Simulation summary

| Formula | Symmetry | System | Method | Remark | Result |
|---|---|---|---|---|---|
| inverse Heusler Mn2RuSi | F-43m | (110) surface, 4.0 Å film | GGA-PBEsol | doubtful | average distance from each atom to its closest neighbor 2.443 Å; smallest interatomic separation 2.423 Å |
| NiZnTe₂ (101̄0) surface | P3̄m1 | 11.0 Å thick | PET-OMat-S (machine-learned potential) | - | E_surf 0.2 J/m² |
| Sr₂N (112̄0) surface | R3̄m | 7.6 Å thick | r²SCAN+D3(BJ) | doubtful: it includes the strain energy of another functional's geometry | E_surf 0.7 J/m² |
| CdHgSeTe | P3m1 | (11-20) surface, 9.1 Å film | GGA-PBE | - | electron affinity 4.3 eV |
| AlZn₂Mn₃ (110) surface | P4/mmm | 3.9 Å thick | AM05 | - | work function 3.9 eV |
| In2Al3GaN6 | P1 | - | GGA-PBEsol | - | formation energy per atom -0.8 eV/atom |
| TaP (112̄0) surface | P6̄m2 | 6.6 Å thick | LDA | doubtful | work function 4.7 eV |
| Ru₂NbTi (110) surface | P4/mmm | 6.5 Å thick | RPBE | doubtful: it includes the strain energy of another functional's geometry | E_surf 2.1 J/m² |
| Sn₂Ag₅Zr | Pmm2 | cadmium incorporated on the tin sublattice (site 1 of 2), 1-in-8 replacement | PET-OMAD-S (machine-learned potential) | doubtful: it relaxed to a cell whose proportions differ from the given one's by over 8% | substitution energy E_sub 0.3 eV |
| InSb₃Te₆ | - | phosphorus incorporated on the tellurium sublattice (site 5 of 6) in a sheet, P doping level: 16.7% | r²SCAN | doubtful | work function 5.2 eV |
| Ti₄ZrN₅ | Immm | oxygen incorporated on the nitrogen sublattice (site 1 of 3), O doping level: 20% | r²SCAN | - | a 3.043 Å; lattice constant b 4.344 Å; cell parameter along the c axis 15.30 Å; ⟨dNN⟩ (dopant site, 6-fold coordination) 2.208 Å; relative change in mean atomic volume 0.201 % |
| AlInO₃ | R32 | - | WC | doubtful: it includes the strain energy of another functional's geometry | formation energy per atom -2.4 eV/atom |
| Ga₃In | Pmmm | - | GGA-PBE | - | D(E) averaged from about 0.4 eV below to about 0.4 eV above EF 0.415 states/eV per atom |
| YB₆ | Pm3̄m | lutetium incorporated on the yttrium sublattice, 1-in-8 replacement | r²SCAN | - | a 4.089 Å; ⟨dNN⟩ (dopant site, 24-fold coordination) 3.007 Å; relative change in mean atomic volume -0.072 % |
| Mg | Cmcm | - | GGA-PBEsol | - | D(E) averaged from about 0.4 eV below to about 0.4 eV above EF 0.409 states/eV per atom; orientationally averaged unscreened plasma frequency 7.688 eV; direction-averaged ρλ 9.624 10⁻¹⁶ Ω m² |
| NbTaP₂ (010) surface | Pc | 9.4 Å thick | r²SCAN | - | average distance from each atom to its closest neighbor 2.474 Å; film thickness (nucleus to nucleus) 8.389 Å; smallest interatomic separation 2.383 Å |
| Sn2S3Se | C2/m | sheet, 2 layers | HSE06@PBE | - | electron affinity 5.0 eV |
| PtFeGeSi | P2₁ | - | MACE-MPA-0 (machine-learned potential) | without LO-TO splitting | highest-frequency Γ mode without LO–TO splitting 377 cm-1 |
| B4N3As | Pmm2 | Zn substituting for B (next to 3 N), 1 in 16 | revTPSS | doubtful: it includes the strain energy of another functional's geometry | substitution energy E_sub 1.9 eV |
| SnSi₂Ge₃C₆ | Cm | - | r²SCAN | - | mass density 5.344 g/cm^3; average distance from each atom to its closest neighbor 1.931 Å; a 16.84 Å; lattice constant b 3.237 Å; cell parameter along the c axis 5.616 Å; lattice angle β of the conventional cell 109.4 degrees |
| Cd3S2Se | P3m1 | (11-20) surface, 6.4 Å film | HSE | - | calculated smallest direct gap 2.593 eV |
| CaCl2-type CaBr₂ | Pnnm | - | LAK | - | calculated widest gap in the density of states around EF 5.231 eV; calculated HOMO-LUMO gap 5.231 eV |
| MoSSe | P-3m1 | sheet, 3 layers | GGA-PBE | doubtful | IP 4.6 eV |
| SnSi₇Ge₈ | Pm | neutral germanium vacancy (site 5 of 8), 32 atoms per supercell, pure elements as reference | GGA-PBEsol | - | defect formation energy 2.3 eV |